Formula  Space group  System  Method  Remark  Electron effective mass [electron masses]
Zn4SSe2Te  P3m1  +2.4% biaxial strain in the (0001) plane, other dimensions held  PBEsol+D3(BJ)  -  0.11
Pb2ScTaO6  Amm2  -  LDA  -  0.36
layered LiNbO2  -  +1% biaxial strain in the (0001) plane  LDA  -  1.59
ZnCdSSe  Pm  -  PBEsol  -  0.10
Pb4SSe2Te  R3m  -1% biaxial strain in the (0001) plane  LDA  doubtful: the gap is so narrow that the bands may be inverted  0.12
SiGeO4  P2_1/c  -  LAK  -  0.36
Li2TaNbSe6  R3  -  PBE  -  0.62
PbZnS2  P3m1  -  LDA  -  0.38
Ga2TeSe  P-3m1  -  optB88-vdW  doubtful: the gap is so narrow that the bands may be inverted  0.07
PbCdSSe  P3m1  +1% uniaxial strain along [11-20]  PBE  doubtful  0.28
LaPb2TaO6  Pmm2  -  r2SCAN  -  0.41
CsScCl4  P4_2/nmc  -  PBEsol  doubtful  3.50